{"formula": "Mn substituting for Si at the (111) twin boundary in MnP-type NiSi", "case": "0.88 solute atoms per nm²", "xc": "GGA-PBEsol", "remark": "not checked against measurements; the solute's site lies off the boundary plane", "E_seg (best site, relative to the matching site in bulk NiSi, negative if bound) [eV]": -0.07}